SevenNet-0+D3(BJ) (machine-learned potential) predicts that In<sub>2</sub>GaAlN<sub>4</sub> in I-4, tetragonal (+1.5% biaxial strain in the (001) plane) has an energy relative to the unstrained cell of 3.174 meV/atom and a mean in-plane stress, positive in tension of 2.557 GPa.
PBEsol predicts that InAl<sub>2</sub>N<sub>3</sub> in P6<sub>3</sub>mc, hexagonal (+2.25% shear strain between [1-100] and [0001]) has an energy relative to the unstrained cell of 1.354 meV/atom and a shear stress of 1.595 GPa.
rev-vdW-DF2 gives LiBS<sub>2</sub> in P3m1, trigonal (+2% uniaxial strain along [0001], other dimensions held) an energy relative to the unstrained cell of 2.247 meV/atom and a uniaxial stress, positive in tension of 2.311 GPa.
PBE+D3(BJ) predicts that SnSe<sub>2</sub> in Ibam, orthorhombic (+0.5% uniaxial strain along [100]) has an energy relative to the unstrained cell of 0.015 meV/atom and a uniaxial stress, positive in tension of 0.046 GPa.